DFT results

formula	system	functional	remark	total spin moment in charge state -4 [Bohr magnetons]	R_min(C-C) across the vacancy (charge -4) [Å]
Si vacancy (V_Si) near the SiO₂/4H-SiC(11̄00) interface	0.2 Å from interface 2 inside the 4H-SiC, coordinated by 3 C and 1 O	HSE06 hybrid DFT	one site in one model	0.00	3.28